Formula	Symmetry	System	Method	WF [eV]
HfFeGa5	P4/mmm	(100) surface, ending in 3 Ga over HfFeGa2	DFT (r2SCAN)	4.74
Yb₃AuIn₃Ge₂	P6̄2m	(112̄0) surface, top layer 2 In, then AuGe₂	DFT (r2SCAN)	4.13
Heusler Ni₂CuSn	-	(111) surface, top layer Cu, then Ni	DFT (r2SCAN)	4.37
CoNiAl₂	P4/mmm	(100) surface, top layer a half-occupied layer of Al, then CoNi	DFT (r2SCAN)	4.17
Co₂Ta₉S₆	P6̄2m	(112̄0) surface, top layer 2 S, then 2 Ta (out of Ta₂S) and S	DFT (r2SCAN)	4.73
spinel CuIr₂S₄	-	(111) surface, top layer Ir, then Cu	DFT (r2SCAN)	4.37
DyPtP	P6̄m2	(101̄0) surface, top layer P, then Dy	DFT (r2SCAN)	4.96
Cu₂Cr₃GeS₈	R3̄m	(011̄2) surface, top layer a half-occupied layer of Cu, then Cr₂S₄	DFT (r2SCAN)	5.79